{"compound": "Sn2GeSi9", "space_group": "Pmm2", "system": "P substituting for Si (site 4 of 9), 1 in 36", "method": "optB86b-vdW", "computed E_gap (HOMO-LUMO) [eV]": 0.000}
{"compound": "Sn3AgAu4Sr2", "space_group": "P-4m2", "system": "neutral missing Au atom (VAu) (site 2 of 3), 30-atom supercell, referenced to the pure elements", "method": "DFT-r2SCAN", "defect formation energy [eV]": 0.75}
{"compound": "delta′-NbN", "method": "vdW-DF-cx", "mean density of states in a window of roughly ±0.4 eV centred on E_F [states/eV per atom]": 0.320}
{"compound": "ZrB2", "space_group": "P-3m1", "system": "Y substituting for Zr, 1 in 18", "method": "OFR2", "remark": "doubtful: it includes the strain energy of another functional's geometry", "substitution energy E_sub [eV]": 1.08}
{"compound": "Ru2LaGeP", "space_group": "I4mm", "method": "DFT-PBEsol", "remark": "without LO-TO splitting", "maximum zone-center phonon frequency (no LO-TO splitting) [cm^-1]": 368}
{"compound": "TiSiO4", "space_group": "Pmmm", "method": "DFT-r2SCAN", "formation energy [eV per atom]": -3.03}
{"compound": "ordered Cs0.5Rb0.5NaCdO2", "space_group": "C2", "method": "AM05", "formation energy [eV per atom]": -1.23}
{"compound": "ordered In0.25Al0.75P0.5As0.5", "space_group": "P3m1", "system": "neutral missing As atom (VAs) (next to 3 Al and 1 In), supercell of 72 atoms", "method": "AK13", "remark": "doubtful", "computed largest eigenvalue gap in the neighborhood of the Fermi level [eV]": 0.684}
{"compound": "AlHf4P", "space_group": "P4/mcc", "method": "DFT-HSE06", "computed band gap E_g [eV]": 0.00}
{"compound": "VLuO4", "system": "(001) slab, thickness ≈ 8 Å, indices referred to the ordered cell, S substituted for the outermost O", "method": "DFT-HSE06", "ionisation energy [eV]": 7.22}
{"compound": "Nb6Ta", "space_group": "I4/mmm", "system": "neutral Ta on the Nb site (TaNb) (site 2 of 3), supercell of 35 atoms", "method": "r2SCAN+SOC", "mean density of states in a window of roughly ±0.4 eV centred on E_F [states/eV per atom]": 1.362}
{"compound": "WMnAl2O8(010) slab", "space_group": "Cmmm", "system": "9.7 Å thick film", "method": "HISS", "remark": "doubtful: it includes the strain energy of another functional's geometry", "surface energy σ [J/m^2]": 0.41}
{"compound": "SnCd7S2Se6", "space_group": "Cm", "system": "neutral missing Se atom (VSe) (site 6 of 6), 32-atom supercell, referenced to the pure elements", "method": "DFT-PBEsol", "remark": "doubtful: it relaxed to a cell whose proportions differ from the given one's by over 8%", "defect formation energy [eV]": 2.15}
{"compound": "K2SO3", "space_group": "P-3m1", "system": "Cl-on-O substitution (ClO), 1 out of 18", "method": "DFT (LDA)", "remark": "doubtful: it includes the strain energy of another functional's geometry", "substitution energy E_sub [eV]": 2.17}
{"compound": "alpha-cristobalite GeO2", "system": "P-on-O substitution (PO), 1 out of 16", "method": "DFT-PBEsol", "substitution energy E_sub [eV]": 4.35}
{"compound": "ordered In0.6Ga0.2Al0.2Sb", "space_group": "Imm2", "method": "DFT (LDA)", "computed band gap E_g [eV]": 0.00}